Simulation summary

charge-compensated Lu-doped tetragonal HfO2 (P42/nmc) with Lu on 6.25% of cation sites and vacancies on 1.56% of O sites, clamped to the polar phase's (111) plane at -2% biaxial strain, in its own lowest orientation, one quasi-random Hf30Lu2O63 cell | HSE06 on r2SCAN+rVV10 geometries (remark: not checked against measurements; the tetragonal cell is distorted, and is tetragonal only on average) | computed Eg (counting any defect levels) 5.9 eV
wurtzite AlN with Y on 8.33% of the cation sites, (0001) film at -2% biaxial strain, one quasi-random Al44Y4N48 cell, lowest unconstrained path found for polarization reversal in 48 formula units | HSE06 on r2SCAN+rVV10 geometries | computed Eg (at the transition state) 4.5 eV
layered hexagonal (held flat) ZnS with Cd on 41.7% of the cation sites, stress-free, one quasi-random Zn28Cd20S48 cell | HSE06 on r2SCAN+rVV10 geometries (remark: this method missed its lab check) | computed Eg (counting any defect levels) 2.5 eV
a bilayer of GaSe-type Ga2SSe (S-Ga-Ga-Se from the bottom) on SnS2 in AbC AccA stacking, sites lettered from the bottom, anions in capitals, strained to a common lattice | HSE06 on r2SCAN+rVV10 geometries (remark: not checked against measurements) | computed Eg 1.7 eV
centrosymmetric orthorhombic (Pbcn) Hf0.75Zr0.25O2 with Si dopants on 3.12% of the metal sites, stress-free, one quasi-random Hf23Zr8SiO64 cell | HSE06 on r2SCAN+rVV10 geometries (remark: not checked against measurements) | computed Eg (counting any defect levels) 6.0 eV
Sr and Hf co-doped wurtzite GaN (8.33% and 8.33% of cation sites, respectively), stress-free, one quasi-random Ga40Sr4Hf4N48 cell | DFT-HSE06 (remark: this method missed its lab check) | computed Eg (counting any defect levels) 2.6 eV
rutile TiO2/ZrO2 (101) superlattice, 2 and 2 cation planes in turn, stress-free, space group P21/c | HSE06 on r2SCAN+rVV10 geometries (remark: not checked against measurements) | computed Eg 3.9 eV